Computed values

Crystal	Case	Theory	d_min(Rh–Rh) [angstrom]	Maximum Rh–Rh bond length [angstrom]	Surface–adsorbate Rh–N bond length [angstrom]	Surface–adsorbate Rh–Hf bond length [angstrom]
bare Rh(111)	surface Rh atom (bonded to 9 Rh, and to N and Hf of the adsorbate; 0.2 Å above the adsorbate-free surface's top heavy atom; one of 3 alike) beside intact adsorbed Hf(NMe2)4, coverage 1.01 per nm²	r²SCAN+rVV10	2.65	2.83	2.17	2.82